First-principles data

Formula  Symmetry  System  lab value  Theory  Result
tetragonal Ga1 N2 Y1  P4/mmm  at a pressure of 3 GPa  -  PBE  c44 103.2 GPa
trigonal C1 Mo1 Ti1  P31m  -  -  PET-MAD-S 1.6 (machine-learned potential)  c44 109.3 GPa
Au  -  -  C44 42.6 GPa (single crystal, 300 K)  rVV10  c44 23.50 GPa
tetragonal In1 Pt6 Zn1  P4/mmm  -  -  MACE-MPA-0 (machine-learned potential)  c44 80.44 GPa
trigonal ordered Hg₀.₅Cd₀.₅S  P3m1  -  -  PET-OMat-S (machine-learned potential)  c44 14.43 GPa
La2Ag4TlCd  P4/mmm  -  -  MACE-MPA-0 (machine-learned potential)  c44 15.40 GPa; Voigt-Reuss-Hill Poisson ratio ν_VRH 0.386; longitudinal wave velocity of the polycrystalline aggregate 2.865 km s⁻¹; transverse elastic wave velocity in the polycrystal 1.236 km s⁻¹; elastic Debye temperature θD 143.0 K
rhombohedral Ca1 Hg1 Li4 Sn2  R3̄m  -  -  MACE-MPA-0 (machine-learned potential)  c44 12.71 GPa; Voigt-Reuss-Hill Poisson ratio ν_VRH 0.229; longitudinal wave velocity of the polycrystalline aggregate 3.228 km s⁻¹; transverse elastic wave velocity in the polycrystal 1.915 km s⁻¹; elastic Debye temperature θD 228.9 K
tetragonal C2 Cd1 Ga1 Mn6  P4/mmm  -  -  SevenNet-0 (machine-learned potential)  c44 26.95 GPa